First-principles data

Q: What does PBEsol+DMFT give for intermetallic Ru2Ni3Cu2 [R3m, rhombohedral]?
A: The largest long-lived d-shell local moment in the paramagnetic state is 0.266 μ_B, the largest instantaneous d-shell magnetic moment is 1.576 μ_B and the mass enhancement factor is 1.678.